Computed values

formula	symmetry	system	functional	result
Ti4Co3IrP4	P-43m	on the lattice of Ti4Co3IrAs4	RS-DDH	calculated lowest direct band-gap energy E_dir 1.233 eV; median of the energy distribution of optical transitions 3.502 eV
monoclinic Cs₂Al₂Se₃S	Pm	-	mBEEF	calculated lowest direct band-gap energy E_dir 3.724 eV
trigonal Mg₂In₂Se₃Te₂	P3̄m1	-	SOGGA11-X	calculated lowest direct band-gap energy E_dir 3.885 eV
monoclinic Rb₂AsSnH	P2₁/m	-	HSE06	calculated lowest direct band-gap energy E_dir 1.056 eV